{"formula": "ZrRh2", "sg": "Pnma, No. 62", "xc": "DFT (r2SCAN)", "ρ_calc [g/cm³]": 10.23, "energy above the convex hull of competing phases [meV/atom]": 22, "cohesive energy of the solid [eV atom⁻¹]": 6.33, "density of states at the Fermi energy [per eV per atom]": 0.53}